Calculated properties

With ωB97M(2)//PBE0-D3(BJ), we obtain for the gas-phase reaction WF3 → WF2 + F (remark: spin-orbit coupling is treated only roughly; a ground state's spin is unsure) a reaction enthalpy at 298 K of 516.9 kJ/mol.
With CCSD(T)//ωB97X-D3(BJ), we obtain for the gas-phase reaction HfCpCl3 + Si(NH2)3 → HfCpCl2 + SiCl(NH2)3 (second reactant: a molecular model of a K centre, which is a threefold Si with an unpaired electron; surface modeled: silicon nitride) (remark: not checked against measurements; strong spin-orbit coupling is left out) an enthalpy of reaction at 298 K of -14.3 kJ/mol.
Calculations on the gas-phase oxidative addition Pt(PF3)3 + SiH4 → PtH(SiH3)(PF3)3 with PBE0-D3(BJ)//ωB97X-D3(BJ) (remark: the same calculation in ωB97M-V missed its lab check on transition metals' reaction enthalpies) yield an enthalpy of reaction at 298 K of -53.1 kJ/mol.
With CCSD(T)//ωB97X-D3(BJ), we obtain for the gas-phase reaction between SiHCl$_3$ and CH$_3$ yielding SiHCl$_2$ and CH$_3$Cl by abstraction an enthalpy of reaction at 298 K of 116.1 kJ/mol.